Calculated properties

LaCu10In (No. 47)
functional: r2SCAN+rVV10
density of states within about 0.4 eV of the Fermi level: 0.384 states/eV per atom

Y2Au3Ga4Al (No. 21), Zn-on-Ga substitution (site 3 of 3), 1 out of 12
functional: vdW-DF-C09
density of states within about 0.4 eV of the Fermi level: 0.387 states/eV per atom

TiMoNi4Si9 (No. 8)
functional: DFT (LDA)
density of states within about 0.4 eV of the Fermi level: 0.422 states/eV per atom

Ca5MgGa2 (No. 69), neutral vacant Mg site, 32 atoms per supercell
functional: DFT-r2SCAN
density of states within about 0.4 eV of the Fermi level: 0.823 states/eV per atom

ordered Ta0.5Nb0.5W2 (No. 164), Zr-on-Ta substitution, 1 out of 6
functional: DFT-PBEsol
density of states within about 0.4 eV of the Fermi level: 0.516 states/eV per atom

Zr8CO3 (No. 12), neutral vacant Zr site (site 1 of 3), 36 atoms per supercell
functional: DFT-HSE06
density of states within about 0.4 eV of the Fermi level: 0.423 states/eV per atom

Pd3AuTe8 (No. 12), neutral vacant Pd site (site 2 of 2), 36 atoms per supercell
functional: DFT (LDA)
density of states within about 0.4 eV of the Fermi level: 0.516 states/eV per atom

Y10In3Te3 (No. 189), Br-on-Te substitution, 1 out of 6
functional: r2SCAN+rVV10
density of states within about 0.4 eV of the Fermi level: 0.701 states/eV per atom

Hf2ZrNb2S10 (No. 156), vanadium-on-Nb substitution (site 1 of 2), 1 out of 6
functional: r2SCAN+D3(BJ)
density of states within about 0.4 eV of the Fermi level: 0.228 states/eV per atom
spin polarisation near the Fermi level: 7.93 %
net spin moment of the cell: 1.131 μB
largest spin moment on one atom: 2.030 μB

Zr2WTiTe8 (C2/m)
functional: DFT-HSE06
density of states within about 0.4 eV of the Fermi level: 0.452 states/eV per atom

In4GaAlN3As3 (No. 8)
functional: DFT-HSE06
density of states within about 0.4 eV of the Fermi level: 0.104 states/eV per atom

ScTiNi (No. 189), vanadium-on-Ti substitution, 1 out of 9
functional: DFT-r2SCAN
density of states within about 0.4 eV of the Fermi level: 0.743 states/eV per atom
spin polarisation near the Fermi level: 1.04 %
net spin moment of the cell: 1.026 μB
largest spin moment on one atom: 1.532 μB